Cs5Pt4In in I-4, #82 by HSE06 → calculated E_gap 0.74 eV
PtTiS2 in P3m1, #156 by r²SCAN → B0 125 GPa
SrCu2O3 in Cmmm, #65 by r²SCAN → E_form -1.54 eV/atom
CoPd5Si2 (110) in P2_1/m, #11 by r²SCAN → specific surface energy 1.53 J m-2
Fe17Ti6O32 in P1, #1 by r2SCAN+U → total magnetic moment per atom 0.00 μB per atom
W6Mn23 in P1, #1 by r²SCAN → crystallographic density Dx 9.96 g/cm³, energy above the convex hull of competing phases 134 meV atom⁻¹, crystal binding energy relative to isolated atoms 4.08 eV/atom, DOS at the Fermi level 0.80 per eV per atom
MnGa2Si3 in Cmcm, #63 by r²SCAN → E_form 0.23 eV/atom
SnMoN2 in Pmn2_1, #31 by r2SCAN+rVV10 → E_form -0.29 eV/atom
InCr2BS6 in P2_1/m, #11 by r2SCAN+rVV10 → crystallographic density Dx 3.69 g/cm³, energy above the convex hull of competing phases 73 meV atom⁻¹, crystal binding energy relative to isolated atoms 4.26 eV/atom
NbRuIn2Sn3 in Cm, #8 by r²SCAN → V/N 22.2 Å³ per atom
CaNb2S6 in P1, #1 by r²SCAN → E_form -1.27 eV/atom
FeSc2RuTe6 in R-3, #148 by r2SCAN+rVV10 → crystallographic density Dx 6.56 g/cm³, energy above the convex hull of competing phases 180 meV atom⁻¹, crystal binding energy relative to isolated atoms 4.19 eV/atom, DOS at the Fermi level 0.46 per eV per atom
Cd2BeO3 in Cmc2_1, #36 by r²SCAN → V/N 12.1 Å³ per atom
VPd2Cu in I4/mmm, #139 by r²SCAN → calculated E_gap 0.00 eV
LaAuSe in Pnma, #62 by HSE06 → calculated minimum direct band gap 0.34 eV, calculated SOC-corrected band gap 0.15 eV
TcRu3 in Pmm2, #25 by r²SCAN → B0 337 GPa